Simulation summary

Compound  System  Method  Remark  Energy relative to the polar o-phase (Pca2_1) [meV per formula unit]
non-polar orthorhombic (Pbcn) HfO2 with Ba on 9.38% of the cation sites and compensating vacancies on 4.69% of the O sites  stress-free, one quasi-random Hf29Ba3O61 cell  HSE06 on r²SCAN+rVV10 geometries  not checked against measurements; a more distorted form of the stress-free polar phase is lower  -26.8
charge-compensated Fe-doped tetragonal Hf$_{0.5}$Zr$_{0.5}$O$_{2}$ (P42/nmc) with Fe on 6.25% of cation sites and vacancies on 1.56% of O sites  stress-free, one quasi-random Hf15Zr15Fe2O63 cell  r²SCAN+rVV10  this method missed its lab check  28.3